Computed values

We ran HSE06 on Zn2SnSiN4 [Pmn21] and found that its κph(300 K) along a from HSE06 Boltzmann transport calculations is 42.01 W m⁻¹ K⁻¹, its phononic thermal conductivity κph parallel to the crystallographic b axis at 300 K from the BTE at the HSE06 level is 34.57 W m⁻¹ K⁻¹, its c-axis lattice thermal conductivity at 300 K from the Boltzmann transport equation with HSE06 is 43.43 W m⁻¹ K⁻¹, its phonon MFP at 50% of cumulative κL at 300 K from the HSE06 Boltzmann transport equation is 399.3 nm, its average isotopically pure lattice thermal conductivity at 300 K (BTE, HSE06) is 43.41 W m⁻¹ K⁻¹ and its relative contribution of four-phonon processes to the scattering of heat-carrying modes at 300 K, from the Boltzmann transport equation with HSE06 is 3.4 %.

We ran r2SCAN+rVV10 on a (130) slab of Rb2GeP2 [No. 72] and found that its surface formation energy is 0.31 J/m^2.